1. monoclinic Ga2O3, Au_Ga center, charge -1, spin 1/2, on the Ga site with 6 O at a mean 2.00 Å, about C1 symmetry, nucleus: Ga with 4 O at 1.80 to 1.86 Å, 3.38 Å from the atom with the most spin: DD-PBE0 on HSE06 geometries (remark: the isotropic part lacks core polarization) isotropic ⁶⁹Ga hyperfine coupling a 10.8 MHz, axial ⁶⁹Ga hyperfine coupling b (A∥ = a + 2b) 1.93 MHz